DFT (PBEsol) run on Ta5Ru (P4/mmm), Ag incorporated on the Ru sublattice, 1 in 4 finished: DOS near E_F (about ±0.4 eV) = 0.835 states/eV per atom
HISS run on Cu2SiSe4 (I-42m) finished: DOS near E_F (about ±0.4 eV) = 0.586 states/eV per atom
BEEF-vdW run on Mg6Pd2AlGa (Pmm2) (remark: doubtful: it relaxed to a cell whose proportions differ from the given one's by over 8%) finished: DOS near E_F (about ±0.4 eV) = 0.345 states/eV per atom, Mg3PdGa–Mg3PdAl mixing energy (Pmmn endmembers as reference) = 1.116 meV/atom
DFT (PBEsol) run on TiNbWN3 (P-6), neutral O interstitial, 36-atom cell finished: DOS near E_F (about ±0.4 eV) = 0.117 states/eV per atom
r2SCAN+SOC run on SrAg2BiF8 (P-1), neutral Ag vacancy, 36-atom cell (remark: doubtful: the average over energy may be far from the value at the Fermi level itself, and can even change the other way) finished: DOS near E_F (about ±0.4 eV) = 0.406 states/eV per atom
hybrid DFT (HSE06) run on Ba2MgZn3Si4 (P-4m2), Pb incorporated on the Si sublattice (site 1 of 3), 12.5% Pb (remark: doubtful) finished: DOS near E_F (about ±0.4 eV) = 0.226 states/eV per atom
TM run on Zr4InGe (P4/mcc) finished: DOS near E_F (about ±0.4 eV) = 0.885 states/eV per atom
r2SCAN-L run on antiperovskite Sc3InN (Pm-3m), Pd substituting for In, 25% Pd finished: DOS near E_F (about ±0.4 eV) = 0.516 states/eV per atom
DFT (PBEsol) run on ScHfZn2 (P4/mmm), neutral Sc-on-Zn antisite, 32-atom cell finished: DOS near E_F (about ±0.4 eV) = 0.910 states/eV per atom
DFT (PBEsol) run on Sc4FeGa3 (P4/mmm) finished: DOS near E_F (about ±0.4 eV) = 0.485 states/eV per atom
hybrid DFT (HSE06) run on SrZnSi (P6_3/mmc) finished: DOS near E_F (about ±0.4 eV) = 0.155 states/eV per atom
vdW-DF run on PdNi7Ge4 (Pm) finished: DOS near E_F (about ±0.4 eV) = 0.461 states/eV per atom
DFT (r2SCAN) run on Mn3FeAl4 (P4/mmm), Co substituting for Fe, 1 in 4 (remark: doubtful: the cell isn't fully relaxed) finished: DOS near E_F (about ±0.4 eV) = 0.523 states/eV per atom, spin polarization near E_F = -36.82 %, total spin magnetic moment of the cell = 34.54 Bohr magnetons, maximum local spin moment = 2.936 Bohr magnetons
DFT (PBEsol) run on Fe2PtPdNi4 (P4/mmm), neutral Fe-on-Pd antisite, 32-atom cell finished: DOS near E_F (about ±0.4 eV) = 0.892 states/eV per atom, spin polarization near E_F = -56.04 %, total spin magnetic moment of the cell = 39.93 Bohr magnetons, maximum local spin moment = 3.011 Bohr magnetons
r2SCAN+SOC run on Sc3PtGa2Al3 (P-62m) finished: DOS near E_F (about ±0.4 eV) = 0.253 states/eV per atom
DFT (PBEsol) run on Hf3Ti3C2N4 (P3m1), Zr incorporated on the Hf sublattice (site 3 of 3), 1 in 12 finished: DOS near E_F (about ±0.4 eV) = 0.313 states/eV per atom
HISS run on Mg15Mn (P-6m2), Cd substituting for Mg (site 2 of 5), 1 in 30 finished: DOS near E_F (about ±0.4 eV) = 0.316 states/eV per atom, spin polarization near E_F = -4.38 %, total spin magnetic moment of the cell = 8.981 Bohr magnetons, maximum local spin moment = 4.728 Bohr magnetons
DFT (r2SCAN) run on Lu2PdPtSi2 (Pc) finished: DOS near E_F (about ±0.4 eV) = 0.512 states/eV per atom, LuPtSi–LuPdSi mixing energy (I41md endmembers as reference) = -0.732 meV/atom
vdW-DF run on MgPt5As (P4/mmm) finished: DOS near E_F (about ±0.4 eV) = 0.441 states/eV per atom
DFT (PBEsol) run on Y2Ir4CoSi3 (P-4m2), Ni substituting for Ir (site 1 of 3), 1 in 16 finished: DOS near E_F (about ±0.4 eV) = 0.611 states/eV per atom, spin polarization near E_F = -6.83 %, total spin magnetic moment of the cell = 3.623 Bohr magnetons, maximum local spin moment = 1.002 Bohr magnetons
r2SCAN+D3(BJ)-ATM run on Pd4Cu3As (I4/mmm), neutral As vacancy, 32-atom cell finished: DOS near E_F (about ±0.4 eV) = 0.354 states/eV per atom
DFT (LDA) run on Nb4IrPd3Si4 (Pm), neutral C interstitial, 24-atom cell finished: DOS near E_F (about ±0.4 eV) = 0.536 states/eV per atom
DFT (LDA) run on Mn (P63/mmc), Ni substituting for Mn (site 1 of 2), 16.7% Ni (remark: doubtful: the average over energy may be far from the value at the Fermi level itself, and can even change the other way) finished: DOS near E_F (about ±0.4 eV) = 1.425 states/eV per atom
DFT (PBEsol) run on Co5Pt3Ni6 (P3m1) finished: DOS near E_F (about ±0.4 eV) = 1.238 states/eV per atom, spin polarization near E_F = -64.12 %, Hill-averaged shear modulus G_H = 100.5 GPa, VRH-averaged elastic modulus E = 264.7 GPa, elastic stiffness coefficient c11 = 414.7 GPa, elastic stiffness coefficient c12 = 175.8 GPa
DFT (r2SCAN) run on HfZrSnN (P-6m2), neutral N vacancy, 32-atom cell finished: DOS near E_F (about ±0.4 eV) = 0.432 states/eV per atom
r2SCAN+rVV10 run on La6CO5 (C2/m) finished: DOS near E_F (about ±0.4 eV) = 0.361 states/eV per atom
r2SCAN+rVV10+SOC run on HfNb2Si2C5 (Cm), Y incorporated on the Nb sublattice (site 1 of 2), 1 in 6 finished: DOS near E_F (about ±0.4 eV) = 0.311 states/eV per atom
rev-vdW-DF2 run on WRh3 (P63/mmc), Pb substituting for W, 1 in 6 finished: DOS near E_F (about ±0.4 eV) = 0.694 states/eV per atom
DFT (r2SCAN) run on Mn3Fe3Pt2Ni2 (P4mm), Al incorporated on the Fe sublattice (next to 8 Fe and 4 Mn), 16.7% Al finished: DOS near E_F (about ±0.4 eV) = 0.534 states/eV per atom, spin polarization near E_F = -31.18 %, total spin magnetic moment of the cell = 39.85 Bohr magnetons, maximum local spin moment = 3.802 Bohr magnetons
MS-B86bl run on Ti5TaSb2 (P-4m2), neutral Ti-on-Ta antisite, 32-atom cell finished: DOS near E_F (about ±0.4 eV) = 1.348 states/eV per atom
DFT (PBEsol) run on SnSb11 (P3m1) finished: DOS near E_F (about ±0.4 eV) = 0.308 states/eV per atom
DFT (r2SCAN) run on Cu2Sn2As3Sb (C2) finished: DOS near E_F (about ±0.4 eV) = 0.422 states/eV per atom